DFT results

1. gas-phase dissociative electron attachment e⁻ + tBu-dad → (CH3)3CNCHCHN⁻ + tBu, parent molecule: 1,4-di-tert-butyl-1,4-diazabutadiene: ωB97M-V//ωB97X-D3(BJ) (remark: not checked against measurements) thermochemical reaction threshold ΔE(0 K) 2.16 eV
2. P21/c ZrO₂ with 12.5% of the cations replaced by Gd and 12.5% by Nb, 0 GPa, Zr₂₄Gd₄Nb₄O₆₄ quasirandom supercell, single configuration: HSE (remark: not checked against measurements) smallest of the three pseudocubic lattice parameters 5.174 Å, length of the middle pseudocubic axis 5.218 Å, longest pseudocubic lattice constant 5.364 Å
3. α-cristobalite SiO2(101) with 4.9 single silanols per nm², C atom (in C7H11NZr; bonded to H, 2 C and Zr; one of 5 alike) of the adsorbed product of the step O-Zr(C5H5)(NMe2)2* + H → O-Zr(C5H5)(NMe2)* + HNMe2 (earlier: ZrCp(NMe2)3 binds at O-H and loses NMe2 as HNMe2), coverage 0.61 per nm²: PBEsol ΔSCF on r2SCAN+rVV10 geometries (remark: not checked against measurements; the product may have lower forms) core-level C 1s binding-energy shift (relative to C bonded to H, 2 C and Zr in gaseous ZrCp(NMe2)3) -0.18 eV
4. the reactant complex of the gas-phase insertion HfI4 + SiCl2 → Hf(SiCl2I)I3, singlet: ωB97X-D3(BJ) d(Hf–I) for the bond broken by the reaction 2.81 Å, Mayer bond order of the Hf–I bond broken in the reaction 0.70, hafnium–silicon distance for the bond that the reaction forms 3.80 Å, Mayer bond order of the Hf–Si bond formed in the reaction 0.00, silicon–iodine distance for the bond that the reaction forms 2.69 Å, Mayer bond order of the Si–I bond formed in the reaction 0.70
5. Zn in place of one Pd atom in the top plane of the Pd(111) surface: RPBE on rescaled rev-vdW-DF2 geometries (remark: the same calculation in rev-vdW-DF2 missed its lab check on pure metals) substitutional formation energy E_form (Zn supplied by solid zinc, Pd removed to solid palladium) -1.44 eV, segregation energy relative to the equivalent site 4.5 Å below the surface (negative if this site is favored) 0.04 eV
6. otherwise pristine Si(001)-2×1 surface except for one Ge atom located just underneath the site, reaction SiH2* → SiH* + H* (decomposition of an adsorbed fragment; the group's H moves to a surface Si atom that is bonded to its site) bridging neighbouring atoms of two dimers in one row (Si and Si), 2.36 nm² simulation cell: r2SCAN+rVV10 (remark: a state with two lone dangling bonds may have a lower, spin-polarized form) zero-point correction to ΔE_rxn -0.04 eV
7. rutile TiO₂ with 2 Al_Ti and 1 V_O per 8-f.u. cell, film orientation: (100), biaxial strain: +1%, configuration: lowest-energy found, space group: P1, axes: ideal rutile, single domain, T: 0 K, strain fixed: r2SCAN+rVV10 with PBEsol's Born charges and ε∞ (remark: this method missed its lab check; r2SCAN+rVV10 missed a lab check of how strain shifts anatase's soft mode; undoped rutile TiO2 comes out much too soft) induced polarization along the film normal at E = 1 MV/cm (softer bias polarity) 2.49 μC/cm², volumetric energy storage density (ESD) at 1 MV/cm across the film thickness in the softer bias polarity 1.25 J/cm³
8. (001) slab in vacuum with 2 cation layers cleaved from bulk α-PbO₂-type GeO₂ (space group Pbcn), pristine surface, indexed using lattice parameters 4.3, 5.3 and 4.8 Å: HSE06 on r2SCAN+rVV10 geometries (remark: not checked against measurements; the film left that phase as it relaxed, and what it became depends on the search) surface excess energy per unit area relative to the parent crystal, averaged over both sides 0.740 J/m2, ΔE vs. bulk rutile (P42/mnm) 643.8 meV per cation, vacuum-level difference ΔE_vac between the two sides (absolute value) 0.00 eV